r²SCAN+rVV10 predicts that Ni6 Pd3 Pt1 (Cm) (Cm site ordering, fraction of unlike pairs = 36%) (remark: doubtful: it includes the strain energy of another functional's geometry) has a configurational energy relative to the ordered Pm structure containing 54% unlike pairs of -14.05 meV/atom.